* amorphous In-Ga-Zn oxide (In:Ga:Zn = 10:1:1), O atom (neighbours In at 2.11 Å (which has 5 O), In at 2.23 Å (6 O), In at 2.25 Å (5 O), In at 2.42 Å (5 O); 2.62 Å from the defect) at an O vacancy (charge 0; the missing O was bonded to 3 In; nearest metals In at 1.8 Å, In at 1.8 Å, In at 3.0 Å, In at 3.2 Å and In at 3.5 Å), 1 eV broadening, energy scale calibrated to ZnO's measured peak: r²SCAN with a full core hole (remark: such values missed their lab check; a learned potential made the glass) oxygen K-edge photoabsorption onset (defined by σ reaching 0.25 Mb) 531.06 eV, center of mass of the O K-edge XAS spectrum between 528 and 548 eV 537.99 eV, 1st peak energy in O K-XANES (of 3 peaks) 533.0 eV, energy of the 2nd of 3 peaks in the O K-edge XANES 535.7 eV, energy of the 3rd of 3 absorption maxima at the oxygen K edge 537.9 eV
* amorphous In2O3, O atom (neighbours In at 2.08 Å (which has 5 O), In at 2.11 Å (5 O), In at 2.19 Å (6 O)), defect-free, quenched sample 2, 1 eV broadening, energy scale calibrated to ZnO's measured peak: LAK with a full core hole on r²SCAN geometries (remark: such values missed their lab check; a learned potential made the glass) oxygen K-edge photoabsorption onset (defined by σ reaching 0.25 Mb) 530.86 eV, center of mass of the O K-edge XAS spectrum between 528 and 548 eV 538.25 eV, 1st peak energy in O K-XANES (of 5 peaks) 532.7 eV, energy of the 2nd of 5 peaks in the O K-edge XANES 535.0 eV, energy of the 3rd of 5 absorption maxima at the oxygen K edge 536.7 eV, photon energy of the 4th of 5 absorption maxima at the oxygen K edge 545.0 eV
* a-InGaZnO4 cooled at a rate of 3 × 10¹² K/s, O atom (neighbours Zn at 1.84 Å (which has 4 O), Ga at 1.88 Å (5 O), In at 2.14 Å (6 O); 2.32 Å from the defect) at an O vacancy (charge 0; the missing O was bonded to 1 In, 1 Ga and 2 Zn; nearest metals Ga at 1.6 Å, Zn at 1.9 Å, Zn at 2.5 Å, In at 2.5 Å and Ga at 3.5 Å), 1 eV broadening, energy scale calibrated to ZnO's measured peak: r²SCAN with half a core hole (remark: such values missed their lab check; a learned potential made the glass) oxygen K-edge photoabsorption onset (defined by σ reaching 0.25 Mb) 531.25 eV, center of mass of the O K-edge XAS spectrum between 528 and 548 eV 539.17 eV, 1st peak energy in O K-XANES (of 3 peaks) 534.7 eV, energy of the 2nd of 3 peaks in the O K-edge XANES 537.7 eV, energy of the 3rd of 3 absorption maxima at the oxygen K edge 541.0 eV
* a-In–Ga–Zn–O with cation ratio In:Ga:Zn = 3:1:2, O atom (neighbours In at 2.05 Å (which has 5 O), In at 2.08 Å (5 O), In at 2.20 Å (6 O); 2.98 Å from the defect) at an O vacancy (charge +2; the missing O was bonded to 1 In, 1 Ga and 2 Zn; nearest metals Zn at 2.0 Å, Zn at 2.3 Å, In at 2.6 Å, Ga at 2.6 Å and In at 3.3 Å), 1 eV broadening, energy scale calibrated to ZnO's measured peak: r²SCAN with a full core hole (remark: such values missed their lab check; a learned potential made the glass) oxygen K-edge photoabsorption onset (defined by σ reaching 0.25 Mb) 530.62 eV, center of mass of the O K-edge XAS spectrum between 528 and 548 eV 538.30 eV, 1st peak energy in O K-XANES (of 5 peaks) 532.8 eV, energy of the 2nd of 5 peaks in the O K-edge XANES 535.6 eV, energy of the 3rd of 5 absorption maxima at the oxygen K edge 538.5 eV, photon energy of the 4th of 5 absorption maxima at the oxygen K edge 541.0 eV
* a-In–Ga–Zn–O with cation ratio In:Ga:Zn = 2:2:1, O atom (of a hydroxyl; neighbours Ga at 2.02 Å (which has 5 O), Zn at 2.07 Å (4 O), In at 2.48 Å (6 O); H at 0.979 Å; 0.98 Å from the defect) at interstitial H (charge +1; as a hydroxyl; nearest metals Ga at 2.5 Å, Zn at 2.6 Å, In at 2.8 Å, In at 2.8 Å and In at 3.0 Å), 1 eV broadening, energy scale calibrated to ZnO's measured peak: r²SCAN with a full core hole (remark: such values missed their lab check; a learned potential made the glass) oxygen K-edge photoabsorption onset (defined by σ reaching 0.25 Mb) 533.61 eV, center of mass of the O K-edge XAS spectrum between 528 and 548 eV 539.03 eV, position of the only O K-edge absorption peak 537.2 eV
* a-In–Ga–Zn–O with cation ratio In:Ga:Zn = 2:1:1, O atom (of a hydroxyl; neighbours In at 2.17 Å (which has 6 O), In at 2.25 Å (6 O), In at 2.29 Å (6 O); H at 0.967 Å; 0.97 Å from the defect) at interstitial H (charge +1; as a hydroxyl; nearest metals In at 2.7 Å, In at 2.7 Å, In at 2.8 Å, In at 3.2 Å and Ga at 3.4 Å), 1 eV broadening, energy scale calibrated to ZnO's measured peak: r²SCAN with a full core hole (remark: such values missed their lab check; a learned potential made the glass) oxygen K-edge photoabsorption onset (defined by σ reaching 0.25 Mb) 533.51 eV, center of mass of the O K-edge XAS spectrum between 528 and 548 eV 539.32 eV, 1st peak energy in O K-XANES (of 2 peaks) 535.7 eV, energy of the 2nd of 2 peaks in the O K-edge XANES 539.8 eV
* amorphous In-Zn oxide (In:Zn = 1:3), O atom (neighbours Zn at 1.94 Å (which has 4 O), Zn at 1.96 Å (3 O), Zn at 2.16 Å (5 O), In at 2.27 Å (6 O); 2.52 Å from the defect) at an O vacancy (charge +2; the missing O was bonded to 1 In and 3 Zn; nearest metals Zn at 2.1 Å, In at 2.2 Å, Zn at 2.3 Å, Zn at 2.4 Å and In at 3.4 Å), 1 eV broadening, energy scale calibrated to ZnO's measured peak: r²SCAN with a full core hole (remark: such values missed their lab check; a learned potential made the glass; includes a lasting rearrangement of the glass) oxygen K-edge photoabsorption onset (defined by σ reaching 0.25 Mb) 531.57 eV, center of mass of the O K-edge XAS spectrum between 528 and 548 eV 538.38 eV, 1st peak energy in O K-XANES (of 4 peaks) 533.7 eV, energy of the 2nd of 4 peaks in the O K-edge XANES 536.9 eV, energy of the 3rd of 4 absorption maxima at the oxygen K edge 538.8 eV, photon energy of the 4th of 4 absorption maxima at the oxygen K edge 545.7 eV
* a-In–Ga–Zn–O with cation ratio In:Ga:Zn = 3:1:1, O atom (neighbours Zn at 1.91 Å (which has 4 O), Zn at 2.03 Å (5 O), In at 2.16 Å (6 O), Zn at 2.28 Å (5 O)), defect-free, quenched sample 1, 1 eV broadening, energy scale calibrated to ZnO's measured peak: r²SCAN with half a core hole (remark: such values missed their lab check; a learned potential made the glass) oxygen K-edge photoabsorption onset (defined by σ reaching 0.25 Mb) 531.77 eV, center of mass of the O K-edge XAS spectrum between 528 and 548 eV 538.56 eV, 1st peak energy in O K-XANES (of 5 peaks) 534.3 eV, energy of the 2nd of 5 peaks in the O K-edge XANES 537.6 eV, energy of the 3rd of 5 absorption maxima at the oxygen K edge 540.2 eV, photon energy of the 4th of 5 absorption maxima at the oxygen K edge 542.3 eV
* a-In–Ga–Zn–O with cation ratio In:Ga:Zn = 1:1:4, O atom (neighbours Ga at 1.86 Å (which has 4 O), Zn at 1.93 Å (4 O), In at 2.28 Å (5 O), In at 2.63 Å (4 O); 2.73 Å from the defect) at an O vacancy (charge 0; the missing O was bonded to 2 In and 2 Zn; nearest metals In at 1.8 Å, In at 2.2 Å, Zn at 2.4 Å, Zn at 3.0 Å and Zn at 3.4 Å), 1 eV broadening, energy scale calibrated to ZnO's measured peak: r²SCAN with a full core hole (remark: such values missed their lab check; a learned potential made the glass; it may ionize in a larger cell) oxygen K-edge photoabsorption onset (defined by σ reaching 0.25 Mb) 531.61 eV, center of mass of the O K-edge XAS spectrum between 528 and 548 eV 537.85 eV, 1st peak energy in O K-XANES (of 2 peaks) 534.7 eV, energy of the 2nd of 2 peaks in the O K-edge XANES 544.0 eV
* a-In–Ga–Zn–O with cation ratio In:Ga:Zn = 1:3:6, O atom (neighbours Ga at 1.93 Å (which has 4 O), Zn at 2.00 Å (4 O), Zn at 2.00 Å (4 O), In at 2.51 Å (5 O); 2.87 Å from the defect) at an O vacancy (charge +2; the missing O was bonded to 1 In and 2 Zn; nearest metals In at 2.3 Å, Zn at 2.6 Å, Zn at 2.9 Å, Zn at 2.9 Å and Zn at 3.1 Å), 1 eV broadening, energy scale calibrated to ZnO's measured peak: r²SCAN with half a core hole (remark: such values missed their lab check; a learned potential made the glass) oxygen K-edge photoabsorption onset (defined by σ reaching 0.25 Mb) 531.64 eV, center of mass of the O K-edge XAS spectrum between 528 and 548 eV 538.35 eV, position of the only O K-edge absorption peak 536.9 eV
* a-In–Ga–Zn–O with cation ratio In:Ga:Zn = 1:3:2, O atom (neighbours Ga at 1.84 Å (which has 4 O), Ga at 1.84 Å (4 O), Zn at 2.00 Å (4 O)), defect-free, quenched sample 1, rearranged to a lower form, 1 eV broadening, energy scale calibrated to ZnO's measured peak: r²SCAN with half a core hole (remark: such values missed their lab check; a learned potential made the glass) oxygen K-edge photoabsorption onset (defined by σ reaching 0.25 Mb) 532.74 eV, center of mass of the O K-edge XAS spectrum between 528 and 548 eV 539.09 eV, position of the only O K-edge absorption peak 537.1 eV
* indium gallium oxide (amorphous, 1 In per 1 Ga), O atom (of those within 4 Å) whose 1s level changes most at an O vacancy (charge 0): LAK with a full core hole on r²SCAN geometries (remark: such values missed their lab check; a learned potential made the glass; some sites may ionize in a larger cell; some sites aren't minima in HSE06; some sites include a lasting rearrangement of the glass) photon energy at which the O K-edge absorption cross-section rises to 0.25 Mb (mean of 16 sites, 1 eV broadening, calibrated on the experimental ZnO peak) 531.62 eV, onset energy E_onset of the O K absorption edge at 0.25 Mb (smallest of 16 site values, 1 eV broadening, calibrated against the measured ZnO peak) 530.89 eV, onset energy E_onset of the O K absorption edge at 0.25 Mb (largest of 16 site values, 1 eV broadening, calibrated against the measured ZnO peak) 533.08 eV, standard deviation (1σ) of the O K-edge absorption onset over 16 sites 0.65 eV, mean O K-edge centroid energy for 16 sites (528–548 eV window, 1 eV broadening, calibrated against the experimental ZnO peak) 538.46 eV, O K-edge absorption centroid (528–548 eV, 1 eV broadening, calibrated to the measured ZnO peak, minimum over 16 sites) 537.92 eV
* indium gallium oxide (amorphous, 3 In per 1 Ga), random O atom, defect-free: r²SCAN with half a core hole (remark: such values missed their lab check; a learned potential made the glass) mean O K-edge absorption threshold energy over the 5 sites coordinated to 3 In and 1 Ga (defined at 0.25 Mb, 1 eV broadening, energy axis calibrated on the measured ZnO peak) 532.02 eV, site-averaged O K-edge XANES onset energy (6 sites with 4 In nearest neighbors, 0.25 Mb cross-section criterion, 1 eV broadening, energy scale aligned with the measured ZnO peak) 531.64 eV, mean O K-edge absorption threshold energy over the 6 sites coordinated to 1 In and 2 Ga (defined at 0.25 Mb, 1 eV broadening, energy axis calibrated on the measured ZnO peak) 532.29 eV, mean O K-edge centroid energy for 32 sites (528–548 eV window, 1 eV broadening, calibrated against the experimental ZnO peak) 538.56 eV, O K-edge absorption centroid (528–548 eV, 1 eV broadening, calibrated to the measured ZnO peak, minimum over 32 sites) 538.01 eV, maximum over 32 sites of the intensity-weighted mean energy of the O K-edge absorption in the 528–548 eV range, with 1 eV broadening and calibration to the measured ZnO peak 539.19 eV
* indium zinc oxide (amorphous, 1 In per 1 Zn), O atom (neighbours Zn at 2.02 Å (which has 4 O), In at 2.11 Å (6 O), In at 2.14 Å (6 O), In at 2.19 Å (6 O)), defect-free, quenched sample 3, 1 eV broadening, energy scale calibrated to ZnO's measured peak: r²SCAN with a full core hole (remark: such values missed their lab check; a learned potential made the glass) oxygen K-edge photoabsorption onset (defined by σ reaching 0.25 Mb) 531.66 eV, center of mass of the O K-edge XAS spectrum between 528 and 548 eV 538.34 eV, position of the only O K-edge absorption peak 537.8 eV
* a-In–Ga–Zn–O with cation ratio In:Ga:Zn = 4:2:3, O atom (neighbours Zn at 1.89 Å (which has 4 O), In at 2.04 Å (5 O), In at 2.05 Å (5 O)), defect-free, quenched sample 3, 1 eV broadening, energy scale calibrated to ZnO's measured peak: r²SCAN with a full core hole (remark: such values missed their lab check; a learned potential made the glass) oxygen K-edge photoabsorption onset (defined by σ reaching 0.25 Mb) 531.31 eV, center of mass of the O K-edge XAS spectrum between 528 and 548 eV 538.40 eV, 1st peak energy in O K-XANES (of 4 peaks) 533.3 eV, energy of the 2nd of 4 peaks in the O K-edge XANES 535.3 eV, energy of the 3rd of 4 absorption maxima at the oxygen K edge 538.3 eV, photon energy of the 4th of 4 absorption maxima at the oxygen K edge 544.2 eV
* amorphous Ga2O3, O atom (of a hydroxyl; neighbours Ga at 2.00 Å (which has 6 O), Ga at 2.00 Å (5 O), Ga at 2.32 Å (5 O); H at 1.006 Å; 1.01 Å from the defect) at interstitial H (charge +1; as a hydroxyl; nearest metals Ga at 2.4 Å, Ga at 2.5 Å, Ga at 2.6 Å, Ga at 2.6 Å and Ga at 2.7 Å), 1 eV broadening, energy scale calibrated to ZnO's measured peak: r²SCAN with half a core hole (remark: such values missed their lab check; a learned potential made the glass) oxygen K-edge photoabsorption onset (defined by σ reaching 0.25 Mb) 533.93 eV, center of mass of the O K-edge XAS spectrum between 528 and 548 eV 540.57 eV, 1st peak energy in O K-XANES (of 2 peaks) 536.6 eV, energy of the 2nd of 2 peaks in the O K-edge XANES 541.8 eV
* a-In–Ga–Zn–O with cation ratio In:Ga:Zn = 2:1:2, O atom (neighbours Ga at 1.91 Å (which has 5 O), Zn at 1.99 Å (4 O), In at 2.17 Å (5 O), In at 2.30 Å (6 O)), defect-free, quenched sample 3, 1 eV broadening, energy scale calibrated to ZnO's measured peak: r²SCAN with a full core hole (remark: such values missed their lab check; a learned potential made the glass) oxygen K-edge photoabsorption onset (defined by σ reaching 0.25 Mb) 532.46 eV, center of mass of the O K-edge XAS spectrum between 528 and 548 eV 538.34 eV, 1st peak energy in O K-XANES (of 2 peaks) 535.2 eV, energy of the 2nd of 2 peaks in the O K-edge XANES 538.1 eV
* a-In–Ga–Zn–O with cation ratio In:Ga:Zn = 4:1:1, O atom (neighbours Ga at 1.80 Å (which has 4 O), Zn at 1.97 Å (4 O), In at 2.13 Å (6 O)), defect-free, quenched sample 1, 1 eV broadening, energy scale calibrated to ZnO's measured peak: LAK with a full core hole on r²SCAN geometries (remark: such values missed their lab check; a learned potential made the glass) oxygen K-edge photoabsorption onset (defined by σ reaching 0.25 Mb) 532.24 eV, center of mass of the O K-edge XAS spectrum between 528 and 548 eV 538.22 eV, 1st peak energy in O K-XANES (of 2 peaks) 535.9 eV, energy of the 2nd of 2 peaks in the O K-edge XANES 538.4 eV
* a-In–Ga–Zn–O with cation ratio In:Ga:Zn = 1:1:2, O atom (neighbours Zn at 1.89 Å (which has 4 O), Zn at 1.93 Å (4 O), Zn at 2.04 Å (4 O), Zn at 2.40 Å (5 O)), defect-free, quenched sample 2, 1 eV broadening, energy scale calibrated to ZnO's measured peak: r²SCAN with half a core hole (remark: such values missed their lab check; a learned potential made the glass) oxygen K-edge photoabsorption onset (defined by σ reaching 0.25 Mb) 531.90 eV, center of mass of the O K-edge XAS spectrum between 528 and 548 eV 538.64 eV, 1st peak energy in O K-XANES (of 2 peaks) 535.4 eV, energy of the 2nd of 2 peaks in the O K-edge XANES 541.2 eV